formula & symmetry & method & TCR at 300 K [% per K] & 77 K resistivity [μΩ-cm] & electrical resistivity ρ at 300 K of a 8 nm wire oriented along the most favourable of the three axes [μΩ-cm] & current-weighted MFP at 300 K [nm] & Drude relaxation time at 300 K [fs] & electron thermal conductivity k$_{e}$ at 300 K (WF law) [W/(m K)] \\
\hline
TbNiAl$_2$ & Cmcm & r2SCAN & 0.37 & 3.2 & 24 & 8.4 & 15 & 33 \\
W7Mo & Im-3m & r2SCAN & 0.37 & 0.67 & 17 & 17 & 17 & 140 \\
fluorite-type Al$_{2}$Pt & - & PBEsol+SOC & 0.38 & 1.1 & 18 & 12 & 11 & 96 \\
Y3Mg3Pt2Cu & P-62m & r2SCAN & 0.35 & 6.8 & 26 & 5.2 & 9.2 & 20 \\
Ba4PdZn3 & Pmm2 & r2SCAN & 0.34 & 30 & 110 & 2.3 & 5.8 & 5.7 \\
La3MgNi8 & R3m & r2SCAN & 0.35 & 12 & 81 & 4.4 & 17 & 11 \\
tetragonal IrCoCaSi$_{2}$ & I-4m2, #119 & PBEsol+SOC & 0.40 & 1.5 & 24 & 13 & 22 & 57 \\
trigonal SnInSb & P3m1, #156 & r2SCAN & 0.34 & 4.4 & 39 & 8.4 & 6.7 & 37 \\